Computed values

According to r2SCAN, V<sub>Se</sub><sup>0</sup> (site 2 of 6) in ordered CdS<sub>0.25</sub>Se<sub>0.75</sub> in Pm (32-atom cell, μ<sub>i</sub> = μ<sub>i</sub>(pure element)) has a defect formation energy of 2.97 eV.